{"compound": "amorphous In-Ga-Zn oxide (In:Ga:Zn = 1:1:4)", "system": "O atom (bonded to 3 Zn; 3.75 Å from the defect) at an O vacancy holding one H (charge +1; as H on metal; the missing O was bonded to 1 In, 1 Ga and 2 Zn; nearest metals Ga at 1.9 Å, Zn at 2.0 Å, In at 2.5 Å, Zn at 2.6 Å and Zn at 3.3 Å)", "method": "LAK on r2SCAN geometries", "remark": "such values missed their lab check; a learned potential made the glass", "¹⁷O quadrupole coupling C_Q (eQV_zz/h) [MHz]": -3.41}
{"compound": "an O vacancy with added 2 H near the interface of amorphous Al2O3 on amorphous InGaZnO4", "system": "1.5 Å into the amorphous InGaZnO4 from interface 1", "method": "HISS", "remark": "one site in one model; one charge is only metastable; the glass itself may hold the carrier; the passivant doesn't stay bonded at the defect; includes a wider rearrangement of the stack; the same calculation in HSE06 missed its lab check", "thermodynamic charge-state transition energy (+4/+3) measured from the valence band top of amorphous InGaZnO₄ [eV]": 4.49}
{"compound": "bixbyite In₂O₃", "space_group": "Ia3̄", "method": "HSE", "on-site force constant of O along the softest direction [eV/Å²]": 9.1, "O self-force constant in the principal direction of intermediate stiffness [eV/Å²]": 10.1, "maximum principal value of the onsite force-constant tensor Φii of the oxygen atom [eV/Å²]": 16.7}
{"compound": "Sn(tBu)(NMe2)3 adsorbed on hydroxylated α-Al2O3(0001), with 15.3 bridging OH per nm²", "system": "associative (non-dissociative) adsorption at 0.73 nm⁻²", "method": "RPBE-D3//r2SCAN+rVV10", "remark": "not checked against measurements", "adsorption energy E_ads (negative = exothermic) [eV]": -1.13}
{"compound": "wurtzite AlN", "system": "(0001) film at -1% biaxial strain, single domain", "method": "r2SCAN+rVV10", "remark": "not checked against measurements", "piezoelectric coefficient e33 [C/m²]": 1.34, "piezoelectric coefficient e31 [C/m²]": -0.66, "piezoelectric coefficient e15 [C/m²]": -0.39, "e31,f [C/m²]": -1.01}
{"compound": "gas-phase dissociation AlH2(SMe) → AlH2 + SMe", "method": "PBE0-D3(BJ)//ωB97X-D3(BJ)", "remark": "not checked against measurements", "bond dissociation energy at 0 K [eV]": 3.76}
{"compound": "gas-phase dissociation EtPO3H2 → PO(OH)2 + C2H5", "system": "parent molecule: ethylphosphonic acid", "method": "ωB97M-V//ωB97X-D3(BJ)", "remark": "not checked against measurements", "bond dissociation energy at 0 K [eV]": 3.90}
{"compound": "clean Co(0001) surface", "system": "O atom (bonded to H and C; donating an H bond to O) of intact adsorbed acetylacetone (enol), adsorbed at a surface density of 1.19 × 10¹⁴ per cm²", "method": "RPBE ΔSCF on r2SCAN+rVV10 geometries", "remark": "not checked against measurements", "core-level O 1s binding-energy shift (relative to O bonded to H and C in gaseous Hacac, after adding the adsorbate-free surface's work function) [eV]": -1.53}
{"compound": "bare (001) surface of C54-TiSi₂", "system": "Ga atom (in C2H6Ga; bonded to 2 C, and to 2 Si and 2 Ti of the surface) of reacted GaMe3 (split into C2H6Ga (on Si and Ti) and CH3 (on Si and Ti)), adsorbed at a surface density of 0.64 × 10¹⁴ per cm²", "method": "RPBE ΔSCF on r2SCAN+rVV10 geometries", "remark": "its lab check passed, but had no case like this; the thin slab distorts; the surface is metastable, as it has a lower form; its calibration, in a metal, may not carry over; other products may be lower", "Ga 2p3/2 XPS peak position on a Fermi-referenced binding-energy scale calibrated with one measured line [eV]": 1116.65}
{"compound": "gaseous FeO(OH)2", "system": "name: dihydroxooxoiron", "method": "ωB97M-V//ωB97X-D3(BJ)", "triplet–quintet electronic energy gap, E(triplet) − E(quintet) [eV]": 0.35}
{"compound": "beta-Si₃N₄", "space_group": "P6₃/m", "system": "C(Si)–P(Si) pair, charge 0, spin 1/2, about C1 symmetry, nucleus: Si with 4 N at 1.72 to 1.76 Å, 2.73 Å from the atom with the most spin", "method": "r2SCAN on HSE06 geometries", "integrated spin magnetization in the atom's Voronoi volume [electrons]": 0.015}
{"compound": "5-layer stack of WS2 in AbA BcB CaC BcB CbC stacking", "system": "atomic planes listed from the bottom, A/B/C for anions and a/b/c for cations", "method": "rev-vdW-DF2", "remark": "not checked against measurements", "difference in mean electrostatic potential at the atomic sites (layer 2 minus layer 1, counted from the bottom) [mV]": -52.3, "difference in mean electrostatic potential at the atomic sites (layer 3 minus layer 2, counted from the bottom) [mV]": -60.2, "difference in mean electrostatic potential at the atomic sites (layer 4 minus layer 3, counted from the bottom) [mV]": 59.6, "difference in mean electrostatic potential at the atomic sites (layer 5 minus layer 4, counted from the bottom) [mV]": -8.3}
{"compound": "clean Al(111) surface", "system": "Si atom (in ClH2Si; bonded to 2 H and Cl, and to Al of the surface) of reacted SiH2Cl2 (split into ClH2Si (on Al) and Cl (on Al)), adsorbed at a surface density of 0.91 × 10¹⁴ per cm²", "method": "RPBE ΔSCF on r2SCAN+rVV10 geometries", "remark": "its lab check passed, but had no case like this; other products may be lower", "Si 2p3/2 XPS peak position on a Fermi-referenced binding-energy scale calibrated with one measured line [eV]": 100.33}
{"compound": "Pt", "space_group": "Fm3̄m", "system": "Pd substituting for Pt at the (111) coherent twin boundary", "method": "r²SCAN", "net atomic charge of Pd from Bader analysis, site nearest the fault plane [e]": 0.16, "distance between palladium and its closest atom, for Pd on the site nearest the fault plane [Å]": 2.787, "Q_Bader(Pd), far from the fault [e]": 0.17, "distance between Pd and its closest neighboring atom, far from the fault [Å]": 2.784, "ΔV_rel at a site remote from the fault plane [Å^3]": -0.5}
{"compound": "gaseous ZrCpBr3", "system": "name: tribromo(cyclopentadienyl)zirconium", "method": "ωB97M-V//ωB97X-D3(BJ)", "Zr-centred 4d character of the orbital holding the additional electron in the structurally relaxed anion [%]": 63, "Br-centred 4p character of the orbital holding the additional electron in the structurally relaxed anion [%]": 16, "C-centred 2p character of the orbital holding the additional electron in the structurally relaxed anion [%]": 13, "share of the attached electron's orbital in the relaxed anion not accounted for by the isolated atoms' occupied shells [%]": 8, "RMS radius of the excess-electron orbital in the relaxed anion [Å]": 1.9}
{"compound": "a-HfO₂ (6.7 OH/nm²)", "system": "reaction O-H* + HfCp(NMe2)3 → O-Hf(C5H5)(NMe2)2* + HNMe2 (HfCp(NMe2)3 = (cyclopentadienyl)tris(dimethylamido)hafnium) at a full inhibitor layer of hexafluoroacetylacetone (enol) (bound by Hhfac + OH* → C5HO2F6* + H2O; 2.5 per nm²), 10 Pa gas pressure, 1.19 nm² cell", "method": "transition-state theory on HSE06-D3(BJ)//r2SCAN+rVV10", "remark": "not checked against measurements; from a constrained structure, not a true saddle; one patch of a glass that a learned potential made; with estimated vibrations", "decadic logarithm of the rate coefficient in s⁻¹ for reaction out of the adsorbed state at 250 °C": -39.4}